Simulation summary

We ran r2SCAN+rVV10 on cubic Ta-Cu-Co compound TaCuCo₄ (F4̄3m) and found that its total magnetic moment per atom is 0.92 μB per atom.
When Ba2CoIr3Cu2 (Pm) is calculated with SevenNet-l3i5 (machine-learned potential), the atomic volume is 21.7 A^3/atom.
We ran r2SCAN on orthorhombic InAl₃P₂As₂ (Amm2) (uniaxial strain ε = +2.4% along [100]) (remark: without LO-TO splitting) and found that its highest-frequency Γ mode without LO–TO splitting is 399 cm⁻¹.
When tetragonal potassium strontium tin sulfide K₂SrSnS₄ (I4̄2m) is calculated with WC, the ΔEf is -1.23 eV atom⁻¹.